crystal; space group; case; method; remark; CBM effective mass [m_0]; experimental value
Ge3SiO8; C2/m; +2% uniaxial strain along [001]; r2SCAN meta-GGA; -; 0.31; -
LiBiO3; R-3c; -; mBJ; -; 0.67; -
Ga₂PAs; Cm; -1% biaxial strain parallel to (100); GLLB-SC; -; 0.18; -
ZnMgSiO₄; Imma; -; PBE+D3(BJ); -; 0.33; -
YSc2In2N5; Cmcm; -; DFT (PBE); -; 0.15; -
W2Se3Te; P3m1; at 4 GPa; rev-vdW-DF2; -; 0.42; -
Al₂ScGaO₆; R3; under biaxial strain of -2.25% in the (0001) plane, other dimensions fixed; AM05; doubtful; 0.53; -
GeSiO₄; P2₁; -1.2% biaxial strain parallel to (100); TPSS; -; 0.60; -
ScCdInO4; R3m; -3% biaxial strain in the (11-20) plane, other dimensions held; DFT (PBE); -; 0.29; -
ZrTiO₄; Pc; -; PBE+U; -; 1.75; -
InCu₂ScO₄; C2/m; under biaxial strain of -3% in the (001) plane, other dimensions fixed; GLLB-SC; -; 0.52; -
AlGaIn₂O₆; P6̄m2; -; PBEsol+D3(BJ)-ATM; -; 0.24; -
Ca6PSbCl6; P4/mmm; -; DFT (PBE); -; 0.46; -
NbS2Cl2; C2/m; -2.4% uniaxial strain along [001]; PBE+D3(BJ); doubtful; 2.00; -
A-type lanthanum sesquioxide; -; [0001] axis strained uniaxially by +2%; DFT-LDA; doubtful; 1.40; -
cubic elpasolite YKCs₂F₆; -; -; r2SCAN meta-GGA; -; 0.48; -
tetragonal tungstia; P4/nmm; -1% biaxial strain parallel to (100); PBE+SOC; -; 0.24; unstrained WO3 (P21/c): electron mass = 0.9 m_e (298 K, approximate value)
Pb₂SSe; Amm2; -; DFT-LDA; doubtful; 0.15; -
SnCsClI₂; P4/mmm; -; DFT (PBE); -; 0.11; -
dialuminum triselenide; R3; under biaxial strain of +2.25% in the (0001) plane, other dimensions fixed; r2SCAN meta-GGA; -; 0.20; -
HfGe2SiO8; Pmm2; -; PBE+D3(BJ); -; 0.36; -
InGaSe2; P-3m1; -; PBE+D3(BJ); -; 0.08; -
GaInS₂; P6₃mc; -; PBE+D3(BJ); -; 0.16; -
α-Si3N4; P31c; -0.75% biaxial strain in the (0001) plane; GFN1-xTB (tight binding); -; 0.92; Si3N4 (amorphous): electron mass = 0.5 m_e (film, approximate value)